Simulation summary

formula & symmetry & case & method & calculated energy band gap [eV] \\
\hline
SrCuSBr & #129 & - & WC & 0.29 \\
Mg4Ge4Te3SSe4 & #1 & - & MN12-SX & 2.09 \\
ScAu4Sn & #216 & - & HSE06 hybrid DFT & 0.00 \\
WCoCu & #107 & on the lattice of WRuCu & r2SCAN meta-GGA & 0.00 \\